Crystal & Case & Functional & Remark & Bader charge of the reacting In atom at the transition state [e] & Bader charge of the reacting H atom at the transition state [e] \\
\hline
bare (110) face of InP & reaction PH2C(CH3)3(g) → PHC(CH3)3* + H* (dissociative adsorption; PHC(CH3)3 goes to the In atom and H to the P atom) at two top atoms that surface each other across a trough (bare In and bare P), 1.47 nm² cell & r²SCAN+rVV10 & charges from the smooth valence density & 0.88 & 0.01 \\